DFT results

We ran ωB97X-D3(BJ) on the exchange reaction MoO2Br2(g) + GeH4(g) → MoH(O)2Br(g) + GeH3Br(g) and found that its length of the new molybdenum–hydrogen bond in the first reaction product is 1.70 Å, its first-product Mayer bond order for the newly created Mo–H bond is 0.93, its Hirshfeld charge of Mo in the first product is 0.83 e, its Ge-Br bond length in the second product (bond formed by the reaction) is 2.30 Å, its MBO of the newly formed Ge–Br bond in product 2 is 1.01 and its net charge on Ge in the second product from Hirshfeld population analysis is 0.30 e.